Mn3Ru2CoAs3 (space group Amm2), (010) surface, 11.0 Å film by DFT-PBEsol => vacuum work function 4.35 eV
ordered Hf0.25Zr0.75N (space group P4/mmm), O atom occupying a N lattice site (next to 6 Zr), 1 in 16 by DFT-PBEsol => energy of substitution -1.35 eV
Hf3Ge2 (space group P4/mbm), Sb atom occupying a Ge lattice site, 1 in 12 by DFT (r2SCAN) => a 7.151 angstrom, c-axis length 3.717 angstrom, avg. dopant–NN distance (9 neighbors) 2.865 angstrom, change in average atomic volume 1.380 %
LiLa2AuO2Se2 (space group P-4m2), neutral Se-on-Au antisite, 32-atom cell, from the pure elements by DFT-PBEsol => formation energy E_f 1.51 eV
WPd4, (001) film, about 8 Å thick, with Pt for the outermost Pd by DFT (LDA) => electronic DOS in a window of about ±0.2 eV centered on the Fermi energy 0.856 states/eV per atom
CsLa2CuSe4 (space group Cmcm), neutral native La interstitial, 32-atom cell by DFT (r2SCAN) => greatest distance moved by any host atom 1.315 angstrom
Ti2TlInSn2 (space group Pm) by DFT-PBEsol => volume per atom 20.6 Å³ per atom
La6As3TeSe2 (space group P-1), neutral missing As atom (site 2 of 2), 36-atom cell by DFT-PBEsol => electronic DOS in a window of about ±0.4 eV centered on the Fermi energy 0.502 states/eV per atom
Co6Al5Ge (space group Cmmm), (010) slab, 12.0 Å film by BEEF-vdW (remark: doubtful: it includes the strain energy of another functional's geometry) => specific surface energy 2.00 J/m2
LaIr2Al2 (space group P4/nmm), (100) slab, 10.7 Å film by optB88-vdW (remark: doubtful: it includes the strain energy of another functional's geometry) => specific surface energy 1.68 J/m2
Hf2Nb3C2N3 (space group C2/m) by DFT (r2SCAN) => a 10.60 angstrom, length of lattice vector b 3.170 angstrom, c-axis length 7.760 angstrom, calculated density 10.22 g/cm^3, mean nearest-neighbour (NN) spacing 2.195 angstrom, lattice parameter β (conventional cell) 119.0 deg
MgLaPd2Ge2, (10-10) film, about 8 Å thick (on the ordered crystal's own axes) by HISS+SOC => calculated E_g 0.00 eV